DFT results

According to r2SCAN, the Mössbauer signal from 99Ru nuclei in lanthanum zinc ruthenium oxide La2ZnRuO6 in R-3 has a δIS (Ru, rel. to Ru metal) of -0.25 mm/s, an electric quadrupole interaction parameter eQV_zz for ruthenium of -1.35 mm/s, a principal component of the electric field gradient at the ruthenium site of -17.4 ×10²¹ V/m² and a Ru-site field-gradient asymmetry parameter of 0.00. According to r2SCAN+rVV10, AlSb2Se2Cl4 in P-1 has a second-order elastic constant C11 of 22.5 GPa, a second-order elastic constant C12 of 8.8 GPa, a second-order elastic constant C13 of 6.5 GPa, a second-order elastic constant C22 of 24.9 GPa, a second-order elastic constant C23 of 12.0 GPa and a second-order elastic constant C33 of 27.7 GPa. According to r2SCAN+rVV10, the mercury neptunium iodide HgNp2I6 in P-31m has an average volume per atom of 47.4 Å3/atom. At the r2SCAN level, Gd2(CO3)3 in I213 shows a conduction-band density-of-states effective mass of 45 m0, a CB effective density of states at room temperature of 7.6e+21 per cm³, a gap to the next-higher conduction band in the same spin channel of 0.00 eV, an energy of the opposite-spin conduction band minimum above the CBM of 1.39 eV, an effective mass of holes of 15 m0 and an effective hole mass for density of states calculations of 14 m0. At the r2SCAN level, Zr6Rh7Ga16 in Fm-3m shows a lightness in the CIE L*a*b* color space of 78, an a* value of 1, a b* value of 2 and a chroma C* of 2. At the r2SCAN + spin-orbit coupling level, the lithium bismuth zinc fluoride LiBiZnF6 in P-31c shows a band gap Eg including spin-orbit coupling (r2SCAN) of 4.09 eV. According to HSE06, the europium germanide Eu2Ge in Pnma has a computed Eg (one spin channel) of 0.67 eV. At the r2SCAN level, La2ScPd3Al4 intermetallic in P-4m2 shows a lightness in the CIE L*a*b* color space of 79, an a* value of 3, a b* value of 4 and a chroma C* of 5.